DFT results

We ran HSE06 on triclinic CdGeP<sub>2</sub>Rb in #2 and found that its calculated band-gap energy is 1.64 eV.